Compound	Space group	System	Theory	Remark	Result
Σ17 (410)[001] symmetric tilt grain boundary in rutile TiO2	-	-	DFT-r2SCAN	from thin grains and few k-points, so it can be tenths of an eV off; the two grains' band edges are offset, which narrows the gap; may depend on the cell's size	calculated forbidden gap 1.81 eV
gas-phase reaction RuO4 + Si(NH2)(OSiH3)3 → RuO3(NHSi(OSiH3)3)(OH)	-	second reactant: a molecular model of an amino group on oxide; surface modeled: silicon oxynitride	PW6B95-D3(BJ)//ωB97X-D3(BJ)	not checked against measurements; spin-contaminated; part of the path wasn't followed, so the barrier may be higher	enthalpy barrier at 298 K with respect to the free reactants on the singlet potential energy surface 121.1 kJ/mol
4H-SiC	P6₃mc	N replacing C adjacent to a vacancy on the Si sublattice, 4H polytype, charge -2, spin 1/2, on the hexagonal site of C and the quasi-cubic site of Si, about C1 symmetry, nucleus: C with 3 Si at 1.83 to 1.84 Å, with the most spin	DD-PBE0 on HSE06 geometries	-	¹³C isotropic hyperfine parameter a_iso 108 MHz; b(¹³C) (where A∥ = a + 2b) 56.8 MHz; Voronoi atomic spin population ρ 0.651 electrons
clean (110) facet of Mo	-	reaction Mo(NMe2)4 → Mo(NMe2)3* + NMe2* (Mo(NMe2)4 = tetrakis(dimethylamido)molybdenum) at a full inhibitor layer of (dimethylamino)trimethylsilane (bound by SiMe3(NMe2) → SiC5H14N* + ½ H2; 2.0 per nm²), less one molecule per cell,, cell footprint 1.54 nm², gas pressure set to 10 Pa	transition-state theory on optB88-vdW//r²SCAN+rVV10	not checked against measurements; with estimated vibrations	Arrhenius E_a of the reaction from the adsorbed state at 250 °C 0.14 eV; log10(k/s⁻¹) from the adsorbed state at 250 °C 11.7; log10 of the reverse rate constant in s⁻¹ at 250 °C 6.9; lg of the reactive collision probability at the surface at 250 °C 0.0
wurtzite-type Ga₀.₇₅Sc₀.₂₅N with indium substituted on 4.17% of the cation sites	-	no applied stress, one quasirandom Ga₃₄Sc₁₂In₂N₄₈ supercell, single-domain homogeneous reversal by way of the h-BN-type structure	r²SCAN+rVV10	this method missed its lab check; real films switch at far lower fields	forward-switching intrinsic E_c, from the steepest gradient of the energy–polarization path 25.3 MV/cm; backward intrinsic coercive field (maximum-slope estimate from the switching path) 25.1 MV/cm
tetragonal polymorph of ZrO₂ (P42/nmc)	-	on a (111) polar-phase template at -2% epitaxial strain, each phase in its own minimum-energy orientation	DFT (LDA)	the same calculation in r2SCAN+rVV10 missed its lab check	average clamped static dielectric constant 39.1; strain-clamped static relative permittivity normal to the film, c axis at about 55° to the normal 49.6; minimum principal value of the static relative permittivity tensor at fixed strain 20.2; second-largest principal static permittivity at constant strain 36.2; highest principal component of the static clamped-strain permittivity 60.9
clean monoclinic HfO₂(1̄11) slab	-	Hf atom (bonded to 3 N and 5 C, and to 2 O of the surface) of intact adsorbed HfCp(NMe2)3, 0.76 nm⁻² coverage	HSE06 ΔSCF on r²SCAN+rVV10 geometries	its lab check passed, but had no case like this; its calibration, in a metal, may not carry over; less sure for a transition metal in a compound	Hf 4f7/2 binding energy (referenced to the vacuum level of the adsorbate-free surface, calibrated to one measured line) 21.12 eV
reaction 1/2 [NiCl2]2(g) + 2 SiH2I2(g) → NiSi(s) + SiCl2(g) + 2 H2(g) + 2 I2(g)	-	-	rev-vdW-DF2	this method missed its lab check, putting depositions too far uphill	ZPE-uncorrected reaction energy (electronic energies only) 0.41 eV; Δ_rG at 200 °C, p_i = 1 bar for every gas -0.91 eV; Δ_rG at 300 °C, p_i = 1 bar for every gas -1.16 eV; Δ_rG at 400 °C, p_i = 1 bar for every gas -1.41 eV
Mo((CH3)3CN)(N(CH3)2) adsorbed on Si-terminated Mo5Si3(110)	-	-	rev-vdW-DF2	a ligand is bound by another atom than usual	net atoms-in-molecules (AIM) charge of the adsorbate -0.89 e; Δφ on adsorption at 1.01 nm² per adsorbate -1.18 eV; ω_max of the adsorbate (harmonic) 3018 cm-1
Al	Fm3̄m	Ta solute–vacancy exchange jump into a neighboring Al site, hop length 2.83 Å, hop vector (0, 0.5, 0.5) in units of the lattice vectors a, b, c	DFT-r2SCAN	not checked against measurements	activation barrier for the jump 1.85 eV
cleavage of free CH₃OO⁺ into O₂ and CH₃ with the charge remaining on O₂	-	parent molecule: methylperoxyl radical	ωB97M-V//ωB97X-D3(BJ)	not checked against measurements; the ion is at best metastable	dissociation energy at 0 K 3.46 eV
palladium boride Pd₂B	Pnnm	monocrystalline with (011) top facet, current flow in the plane of that facet and normal to [100], zero surface specularity	r²SCAN + a Boltzmann size-effect model	not checked against measurements; its bulk resistivity comes from a calculation that missed its lab check	electrical resistivity at T = 295 K for a square cross-section interconnect line with 5 nm width 31.5 μΩ·cm; electrical resistivity at T = 295 K for a square cross-section interconnect line with 10 nm width 22.1 μΩ·cm; electrical resistivity at T = 295 K for a square cross-section interconnect line with 20 nm width 17.0 μΩ·cm
freestanding (101)-oriented tetragonal Hf₀.₅Zr₀.₅O₂ (P42/nmc) thin film with a thickness of 5 cation layers	-	indices based on a 3.6 × 3.6 × 5.2 Å unit cell, layered Hf/Zr ordering, 4 adsorbed HF per face, 45 Å² surface cell	one-shot HSE06 on r²SCAN+rVV10 orbitals and geometries	not checked against measurements; it may have no barrier to the lower form; sensitive to the arrangement of H; only metastable; the k-mesh can miss a band edge	ionization potential (IP) at the face with the higher vacuum level 8.11 eV; surface ionization potential on the side where the vacuum level lies lower 8.08 eV; electron affinity of the surface with the higher vacuum level 1.86 eV; electron affinity E_ea of the termination with the lower vacuum energy 1.83 eV; calculated band-gap energy (counting any surface states) 6.25 eV
molybdenum nickel boride Mo₃NiB₃	Cmcm	r²SCAN geometry, a < b < c setting	DFT-PBEsol	-	areal ballistic conductance for transport normal to the (111) plane 0.503 ×10¹⁵ S/m²
amorphous InGaZnO₄ generated with a cooling rate of 3 K/ps	-	O atom (bonded to 3 In; 3.25 Å from the defect) at interstitial H (charge +1; as a hydroxyl; nearest metals Zn at 2.4 Å, Zn at 2.4 Å, In at 2.6 Å, Zn at 2.7 Å and In at 2.9 Å)	LAK on r²SCAN geometries	such values missed their lab check; a learned potential made the glass	electric quadrupole coupling constant C_Q of the O-17 nucleus 4.32 MHz
B_i defect in an MIM stack, Ru(0001)/a-HfO₂/Ru(0001)	-	interface #1, 1.5 Å from the electrode's outermost atomic layer, 10.5×10¹³/cm²	DFT-r2SCAN	one site in one model	Bader electrons gained by the electrode from the defect 0.26; closest-neighbor bond length of the B atom, to O 1.4 Å; Bader partial charge of B 0.63 e
solid Mo(C2HF2N)(CO)5 (C2HF2N has SMILES [C-]#[N+]C(F)F)	-	P1̄ molecular solid, 2 f.u. in each primitive cell, hypothetical packing borrowed from the analogous chromium compound	r²SCAN+rVV10//rev-vdW-DF2	the same calculation in rev-vdW-DF2 missed its lab check on differences between like compounds; melting and decomposition are ignored; a very soft mode may overstate the entropy and pressure	vapour pressure at -75 °C expressed as log₁₀(p/Pa) -7.6; vapour pressure at -25 °C expressed as log₁₀(p/Pa) -2.1; vapour pressure at 25 °C expressed as log₁₀(p/Pa) 1.5; sublimation temperature at 1 Torr vapor pressure 310 K
indium zinc oxide (amorphous, 2 In per 1 Zn)	-	O atom (bonded to 3 In and 1 Zn; 3.18 Å from the defect) at an O vacancy (charge +2; the missing O was bonded to 3 In; nearest metals In at 2.2 Å, In at 2.2 Å, In at 2.8 Å, In at 3.3 Å and In at 3.6 Å)	HSE06 on r²SCAN geometries	such values missed their lab check; a learned potential made the glass; includes a lasting rearrangement of the glass	electric quadrupole coupling constant C_Q of the O-17 nucleus -2.07 MHz
corundum (Al₂O₃)	-	vacancy on the Al sublattice adjacent to an interstitial H atom, lowest-energy configuration for each charge state	DFT-HSE06	the spin is unsure; the supercell may bias an open shell's anisotropy; not checked against measurements	P_min (q = 0), lowest principal value of the elastic dipole tensor P_ij (P > 0 for expansion) 1.7 eV; middle principal value of the elastic dipole tensor P_ij at q = 0 (positive = expands the crystal) 5.7 eV; P_1 in the 0 charge state (elastic dipole principal values ordered P_1 ≥ P_2 ≥ P_3, positive for dilatation of the crystal) 9.7 eV
amorphous In-Ga-Zn oxide (In:Ga:Zn = 1:2:1)	-	Ga atom (bonded to 4 O; 3.85 Å from the defect) at an O vacancy (charge 0; the missing O was bonded to 3 In and 1 Ga; nearest metals In at 1.3 Å, Ga at 2.0 Å, In at 2.4 Å, In at 2.5 Å and Zn at 3.1 Å)	LAK on r²SCAN geometries	such values missed their lab check; a learned potential made the glass	gallium-71 quadrupolar coupling C_Q 13.0 MHz
dissociative electron capture by gaseous SbF₂Cl to give SbFCl⁻ and atomic fluorine	-	-	ωB97M-V//ωB97X-D3(BJ)	not checked against measurements; a ground state's spin is unsure	thermodynamic threshold energy at 0 K 3.10 eV
Nb(CH₃)Cl₂(ads) → Nb(CH₃)Cl(ads) + Cl(ads) on Si-terminated NbSi₂(101̄2)	-	-	harmonic transition-state theory on RPBE//rev-vdW-DF2	the surface itself rearranges	log10(k_1/s⁻¹), forward step, T = 200 °C 8.2; log10(k_1/s⁻¹), forward step, T = 300 °C 9.1; log10(k_1/s⁻¹), forward step, T = 400 °C 9.7
substitutional Si impurity at a lattice site 2.3 Å beneath the (101̄1) surface of Ru	-	-	BEEF-vdW on rescaled rev-vdW-DF2 geometries	the same calculation in rev-vdW-DF2 missed its lab check on pure metals	substitutional formation energy E_form (Si supplied by solid silicon, Ru removed to solid ruthenium) -0.40 eV; segregation energy E_seg with respect to the same type of site at a depth of 4.4 Å (negative if this site is favoured) 0.03 eV
reaction Rh(MeCp)* → Rh(cyclo[C(CH2)CHCHCHCH])* + H* on Rh(111)	-	-	rev-vdW-DF2	-	C–H distance in the transition state, breaking bond 1.53 Å; ν‡ (magnitude of the imaginary frequency, fixed slab) 974 cm-1; net charge on the adsorbate at the saddle point (Bader partitioning) 0.20 e; zero-point energy contribution to the forward activation barrier -0.17 eV
substitutional fluorine impurity (F_O) in amorphous In-Ga-Zn-O of composition In:Ga:Zn = 1:1:4	-	in place of an O atom that was bonded to two Zn (1.97, 1.97 Å) and two In (2.08, 2.48 Å)	DFT-HSE06	a learned potential made the glass; not checked against measurements; one site in one model	reaction energy ΔE for V_O (charge 0) + ½F₂ → filled site (charge +1) with E_F at the conduction band minimum (negative if favourable) -4.08 eV; reaction energy ΔE for V_O (charge +2) + ½F₂ → filled site (charge +1) with E_F at the conduction band minimum (negative if favourable) -4.41 eV
amorphous gallium zinc oxide (Ga:Zn = 1:1 in atomic ratio) with interstitial hydrogen	-	structure 7, 162 atoms per cell, E_F = E_C, μ = ½E(H₂)	DFT-r2SCAN	a learned potential made the glass; not checked against measurements	defect formation energy at the lowest-energy site, q = +1 -0.67 eV; formation energy at the most stable site in charge state -1 (hydride only at charge -1) 0.31 eV; formation energy of a hydroxyl with two nearby trapped electrons at the most stable site in charge state -1 0.66 eV
the gas-phase dissociative ionization e⁻ + MnMe(CO)3 → Mn(CO)3⁺ + CH3 + 2 e⁻	-	-	B2GP-PLYP-D3(BJ)//ωB97X-D3(BJ)	not checked against measurements; a ground state's spin is unsure	thermodynamic threshold energy at 0 K 9.45 eV
SiCl₄* → SiCl₃* + Cl* on Ru/Si-terminated RuSi(110) with the CsCl structure	-	-	harmonic transition-state theory on RPBE//rev-vdW-DF2	DFT didn't follow the whole path; the reactant is unbound in this method, so this means little	log10(k_1/s⁻¹), forward step, T = 200 °C 0.7; log10(k_1/s⁻¹), forward step, T = 300 °C 2.7; log10(k_1/s⁻¹), forward step, T = 400 °C 4.2
amorphous mixed oxide of indium, gallium and zinc in the atomic proportions 4:1:1	-	O atom (bonded to 3 In and 1 Zn at 2.00 to 2.22 Å), defect-free quenched configuration #3	LAK on r²SCAN geometries	such values missed their lab check; a learned potential made the glass	electric quadrupole coupling constant C_Q of the O-17 nucleus -1.59 MHz
the gas-phase silylation BCl3 + SiH4 → BCl2SiH3 + HCl	-	-	transition-state theory with Eckart tunneling on r²SCAN-D4//ωB97X-D3(BJ)	not checked against measurements	log10 k_HPL at 100 °C (k in cm³/molecule/s) -35.3; log10 k_HPL at 200 °C (k in cm³/molecule/s) -30.5; log10 k_HPL at 300 °C (k in cm³/molecule/s) -27.2; log10 k_HPL at 400 °C (k in cm³/molecule/s) -24.9
gas-phase reaction Co(EtCp)2 → Co + [CH3][CH2][C]1[CH][CH][CH]([CH]2[CH][CH][CH][C]2[CH2][CH3])[CH]1	-	-	PBE0-D3(BJ)	a ground state's spin is unsure; a bond opens before this saddle, over an unknown barrier	size of the transition state's single imaginary frequency 491 cm-1; shortest Co-C distance in the transition state (breaking bond) 2.265 Å; longest Co-C distance in the transition state (breaking bond) 2.576 Å; d_TS(C–C) of the forming bond 1.953 Å
indium gallium oxide (amorphous, 1 In per 2 Ga)	-	O atom (bonded to 2 In and 2 Ga; 3.89 Å from the defect) at interstitial H (charge -1; as H on metal; nearest metals In at 1.8 Å, Ga at 1.9 Å, Ga at 3.2 Å, In at 3.3 Å and Ga at 3.7 Å)	HSE06 on r²SCAN geometries	such values missed their lab check; a learned potential made the glass; usually not the lowest form at this charge	electric quadrupole coupling constant C_Q of the O-17 nucleus -2.80 MHz